Calculated properties

r2SCAN shifted to the HSE06 gap gives triclinic U2CrLi3S6 [P-1, triclinic] a refractive index at 28° from [001] at a wavelength of 589 nm of 1.57, an index of refraction at 61° to the b-axis for a wavelength of 589 nm of 2.36 and a n (λ = 589 nm, E at 22° to a) of 2.40. HSE06 hybrid DFT predicts that rhombohedral Ag4CaAs2 [R-3m, rhombohedral] has a calculated E_gap of 0.00 eV. r2SCAN meta-GGA predicts that tetragonal SnY5Ge2 [I4/mcm, tetragonal] has a total spin magnetic moment with spin-orbit coupling of 0.93 μB per formula unit. r2SCAN + spin-orbit coupling gives orthorhombic Pd13Fe3 [Amm2, orthorhombic] a magnetocrystalline anisotropy energy per unit volume of 0.12 MJ/m³, a magnetic anisotropy ΔE of 0.057 meV per magnetic atom and a μ₀M_spin of 0.71 T.